Calculated properties

In3GaAl3P7 [R3m]; PBEsol (remark: doubtful); electron band mass: 0.14 m0
TlY2CsS4 [P-6m2], on the lattice of CsY2TlSe4; HSE06; calculated E_g: 2.70 eV
C22H19NOSe [P1], at 3 GPa; r2SCAN+rVV10; calculated E_g^dir: 2.210 eV
PbAg2C2O6 [P-3]; DD-r2SCANH; calculated E_g^dir: 5.442 eV
Cu3Nb [Fm-3m]; WC (remark: doubtful: it includes the strain energy of another functional's geometry); formation energy from the elements: 0.07 eV atom⁻¹
ordered Ta0.5Nb0.5Co2 [P63mc], no spin; BEEF-vdW; volume per atom: 12.7 Å³/atom
KAlSe2 [I4/mcm], +2.4% biaxial strain in the (001) plane, other dimensions held; PBEsol+D3(BJ); electron band mass: 0.22 m0
Bi2Ga2Au5Cu [P3m1]; PET-OMat-S (machine-learned potential); bulk modulus B: 60 GPa